crystal; system; theory; remark; mean ICOHP per Cl-Zr bond, added Cl with 1 Zr neighbors [eV]; avg. Cl-Zr bond order from ICOBI, added Cl on 1 Zr
initially clean ZrN(100) after adsorption of 2.4 Cl atoms per nm²; 0.84 nm² surface cell; r2SCAN+rVV10; from a provisional projection; -4.65; 0.76